First-principles data

monoclinic CuZnGaTe3 in Cm; r2SCAN+rVV10; magnetization M 0.00 Bohr magnetons per atom
Mg2CdO3 in P-3m1; GGA-PBEsol; magnetization M 0.00 Bohr magnetons per atom
Ni8GeSi7 in P-1; r2SCAN meta-GGA; magnetization M 0.00 Bohr magnetons per atom
hexagonal TiCrIr2B2 in P-62m; r2SCAN meta-GGA (remark: the magnetic order is undecided); magnetization M 0.11 Bohr magnetons per atom; vs observed: TiCrIr2B2 (phase not stated): saturation moment per atom 0.0083 μB (2 K, at 5 T)
rhombohedral La2MgMnO6 in R-3; r2SCAN meta-GGA; magnetization M 0.00 Bohr magnetons per atom
USe2Br2 in P-1; r2SCAN+rVV10; magnetization M 0.00 Bohr magnetons per atom
Fe4O3F5 in Cmcm; r2SCAN+U; magnetization M 0.08 Bohr magnetons per atom
monoclinic Cs2SrP2O7 in C2/c; r2SCAN+rVV10; magnetization M 0.00 Bohr magnetons per atom